First-principles data

r2SCAN predicts that Ag2 Ti1 (P6/mmm) has a unscreened plasma energy of free electrons of 4.75 eV, a least unscreened plasma energy over polarisations of 4.19 eV, a lowest plasmon of 10.12 eV, a plasmonic quality −ε1/ε2 at 633 nm of 0.64, a sunlight absorbed by an opaque piece of 39 % and a daylight through a 10 nm film of 29 %. r2SCAN predicts that Au1 Mg1 Pd1 Zr1 (F-43m) has a unscreened plasma energy of free electrons of 5.40 eV, a lowest plasmon of 11.92 eV, a plasmonic quality −ε1/ε2 at 633 nm of 0.26, a sunlight absorbed by an opaque piece of 39 %, a daylight through a 10 nm film of 41 % and a mean interband ε2 from 800 to 2500 nm of 25. r2SCAN gives Ag4 Au3 Sn2 (C2/m) a unscreened plasma energy of free electrons of 6.68 eV, a least unscreened plasma energy over polarisations of 5.97 eV, a plasmonic quality −ε1/ε2 at 633 nm of 1.3, a sunlight absorbed by an opaque piece of 22 %, a daylight through a 10 nm film of 28 % and a width of hyperbolic range of 0.00 eV. r2SCAN predicts that Rh9 Sr1 Y2 (R-3m) has a unscreened plasma energy of free electrons of 3.58 eV, a least unscreened plasma energy over polarisations of 3.06 eV, a lowest plasmon of 9.80 eV, a plasmonic quality −ε1/ε2 at 633 nm of 0.46, a sunlight absorbed by an opaque piece of 32 % and a daylight through a 10 nm film of 18 %. r2SCAN predicts that Ca1 Cu2 Si1 (R3m) has a unscreened plasma energy of free electrons of 4.95 eV, a least unscreened plasma energy over polarisations of 2.74 eV, a lowest plasmon of 13.19 eV, a plasmonic quality −ε1/ε2 at 633 nm of 0.45, a sunlight absorbed by an opaque piece of 43 % and a daylight through a 10 nm film of 44 %. r2SCAN predicts that MgAgZn4 (F-43m) has a unscreened plasma energy of free electrons of 6.28 eV, a lowest plasmon of 11.44 eV, a plasmonic quality −ε1/ε2 at 633 nm of 0.22, a sunlight absorbed by an opaque piece of 29 %, a daylight through a 10 nm film of 9 % and a mean interband ε2 from 800 to 2500 nm of 34. r2SCAN gives NiPtZn2 (P4/mmm) a unscreened plasma energy of free electrons of 6.92 eV, a least unscreened plasma energy over polarisations of 6.09 eV, a lowest plasmon of 15.74 eV, a plasmonic quality −ε1/ε2 at 633 nm of 0.43, a sunlight absorbed by an opaque piece of 35 % and a daylight through a 10 nm film of 28 %. r2SCAN predicts that Cu4 La2 Mg1 Zn3 (P-4m2) has a unscreened plasma energy of free electrons of 4.50 eV, a least unscreened plasma energy over polarisations of 3.93 eV, a lowest plasmon of 11.85 eV, a plasmonic quality −ε1/ε2 at 633 nm of 0.95, a sunlight absorbed by an opaque piece of 28 % and a daylight through a 10 nm film of 35 %.